Simulation summary

r²SCAN run on Ti4Ni15Al in #123 finished: average Ti Bader charge = 1.46 e, average Ni Bader charge = -0.52 e, average Al Bader charge = 2.01 e
r²SCAN+rVV10 run on Ba2Po3 in #2 finished: average Ba Bader charge = 1.38 e, average Po Bader charge = -0.92 e
r²SCAN run on Ca2B8O15 in #2 finished: average Ca Bader charge = 1.68 e, average B Bader charge = 2.43 e, average O Bader charge = -1.52 e
r²SCAN run on In3Ga2 in P4/mbm finished: average In Bader charge = 0.16 e, average Ga Bader charge = -0.24 e
r²SCAN run on Mg14NiCu in #38 finished: average Ni Bader charge = -3.71 e, average Cu Bader charge = -3.07 e
r²SCAN run on YZrRu2 in #123 finished: average Y Bader charge = 1.52 e, average Zr Bader charge = 1.54 e, average Ru Bader charge = -1.53 e
r²SCAN+rVV10 run on AuSn2Sb2 in #55 finished: average Au Bader charge = -0.69 e, average Sn Bader charge = 0.40 e, average Sb Bader charge = -0.05 e
r²SCAN run on Hf2NiPd3 in #99 finished: average Hf Bader charge = 1.71 e, average Ni Bader charge = -0.64 e, average Pd Bader charge = -0.92 e
r²SCAN+U run on ZnIn2CrF6 in #139 finished: average Zn Bader charge = 1.52 e, average In Bader charge = 0.94 e, average Cr Bader charge = 1.59 e, average F Bader charge = -0.83 e
r²SCAN+rVV10 run on C16H16N2O4Se in #15 finished: average C Bader charge = 0.31 e, average H Bader charge = 0.15 e, average O Bader charge = -1.26 e, average N Bader charge = -1.35 e, average Se Bader charge = 0.22 e
r²SCAN run on Ho5In3 in #140 finished: average Ho Bader charge = 1.18 e, average In Bader charge = -1.97 e
r²SCAN run on Fe2Ni9Pd in #123 finished: average Fe Bader charge = 0.52 e, average Ni Bader charge = -0.07 e, average Pd Bader charge = -0.39 e
r²SCAN run on AuOF in R-3 finished: average Au Bader charge = 1.35 e, average O Bader charge = -0.78 e, average F Bader charge = -0.57 e
r²SCAN run on Ce3S4 in I-43d finished: average Ce Bader charge = 1.76 e, average S Bader charge = -1.32 e
r²SCAN run on Ni9SnSi2 in P4/mmm finished: average Ni Bader charge = -0.16 e, average Sn Bader charge = 0.60 e, average Si Bader charge = 0.44 e
r²SCAN+U run on MgV3O(PO4)3 in #4 finished: average Mg Bader charge = 1.80 e, average V Bader charge = 2.02 e, average P Bader charge = 3.89 e, average O Bader charge = -1.50 e
r²SCAN run on CoNi2AuAl4 in R-3m finished: average Co Bader charge = -2.00 e, average Ni Bader charge = -1.50 e, average Au Bader charge = -2.49 e, average Al Bader charge = 1.87 e
r²SCAN run on RhIn5 in #140 finished: average Rh Bader charge = -0.91 e, average In Bader charge = 0.18 e
r²SCAN run on LaIrGe in #198 finished: average La Bader charge = 1.58 e, average Ir Bader charge = -1.48 e, average Ge Bader charge = -0.09 e
r²SCAN run on Mn6Co5Ni in #71 finished: average Mn Bader charge = 0.50 e, average Co Bader charge = -0.48 e, average Ni Bader charge = -0.58 e
r²SCAN+rVV10 run on VN3S2Cl2 in P-1 finished: average V Bader charge = 1.98 e, average N Bader charge = -1.38 e, average S Bader charge = 1.65 e, average Cl Bader charge = -0.57 e
r²SCAN+rVV10 run on RbKNiH6 in P3m1 finished: average Rb Bader charge = 0.81 e, average K Bader charge = 0.83 e, average Ni Bader charge = 0.42 e, average H Bader charge = -0.34 e
r²SCAN run on Cr6FeRh5 in #71 finished: average Cr Bader charge = 0.71 e, average Fe Bader charge = 0.17 e, average Rh Bader charge = -0.89 e
r²SCAN run on Ti5Co in #63 finished: average Ti Bader charge = 0.45 e, average Co Bader charge = -2.24 e
r²SCAN+rVV10 run on AgAlCl5 in C2/c finished: average Ag Bader charge = 0.86 e, average Al Bader charge = 2.46 e, average Cl Bader charge = -0.66 e
r²SCAN+U run on ZnMn3(P2O7)2 in #14 finished: average Zn Bader charge = 1.48 e, average Mn Bader charge = 1.61 e, average P Bader charge = 3.88 e, average O Bader charge = -1.56 e
r²SCAN+rVV10 run on C13H17ClN4O3 in P-1 finished: average C Bader charge = 0.33 e, average H Bader charge = 0.12 e, average O Bader charge = -0.71 e, average N Bader charge = -0.83 e, average Cl Bader charge = -0.77 e
r²SCAN run on HfTa2Mn9 in #166 finished: average Hf Bader charge = 1.48 e, average Ta Bader charge = 0.65 e, average Mn Bader charge = -0.31 e
r²SCAN+rVV10 run on RbLi2TaSe4 in #40 finished: average Rb Bader charge = 0.86 e, average Li Bader charge = 0.87 e, average Ta Bader charge = 1.76 e, average Se Bader charge = -1.09 e
r²SCAN+rVV10 run on Ca2IrAl in #160 finished: average Ca Bader charge = 1.11 e, average Ir Bader charge = -3.67 e, average Al Bader charge = 1.45 e
r²SCAN run on Fe3CoAs8 in P2/m finished: average Fe Bader charge = 0.34 e, average Co Bader charge = 0.21 e, average As Bader charge = -0.15 e
r²SCAN run on HfCrCo in #74 finished: average Hf Bader charge = 1.31 e, average Cr Bader charge = -0.13 e, average Co Bader charge = -1.18 e